Computed values

compound; symmetry; system; method; result
monoclinic SnSiGe2O8; P2, no. 3; -; DFT-PBEsol; formation energy per atom -1.98 eV per atom
rhombohedral NiCu3(11-20) slab; R-3m, no. 166; 6.2 Å film; DFT (LDA); work function 4.83 eV
K2NaNb3O9; P3m1; -; MACE-MPA-0 (machine-learned potential); formation energy per atom -2.59 eV per atom
orthorhombic HfMoP2(010) slab; Imm2, no. 44; 8.6 Å film; PET-MAD-S 1.6 (machine-learned potential); surface energy σ 2.45 J m⁻²
orthorhombic TaW2MoSe8; Pmm2, no. 25; neutral Se monovacancy (site 3 of 4), 24-atom cell; r2SCAN+rVV10; density of states within about 0.4 eV of the Fermi energy 0.153 states/eV per atom
PdTeSe; P3m1; C substituting for Se, 1 in 9; PET-MAD-S 1.6 (machine-learned potential); substitutional energy 4.67 eV
monoclinic GeSi5; C2/m, no. 12; -; PET-OMat-S (machine-learned potential); formation energy per atom 0.02 eV per atom
zinc blende gallium nitride; -; neutral Ga monovacancy, 32-atom cell; DFT (LDA); "total spin magnetic moment of the cell 3 μ_B; largest local spin magnetic moment μ_spin 0.430 μ_B"